Computed values

LAK on r2SCAN geometries run on a-InGaZnO4 at a low density of 5.24 g/cm³, Zn atom (bonded to 4 O at 1.93 to 2.07 Å), pristine, quenched model 3 (remark: such values missed their lab check; a learned potential made the glass) finished: C_Q(⁶⁷Zn) = 19.9 MHz